Simulation summary

Y₃SeS₂ [P-3m1], neutral interstitial S (Sᵢ), 24-atom cell, from the pure elements by DFT (r2SCAN) → formation enthalpy 1.26 eV
Ba9In4N [P-1], neutral In vacancy, 28-atom cell, from the pure elements by DFT (PBEsol) → formation enthalpy 1.03 eV